DFT results

According to HSE06+D3(BJ), C6H6Br2N2O (No. 2) has an enthalpy of formation of -0.2 eV per atom. According to TM, Nb4Mn4Ni4Al3Ga (P-43m) (remark: doubtful: the cell isn't fully relaxed) has an enthalpy of formation of -0.3 eV per atom.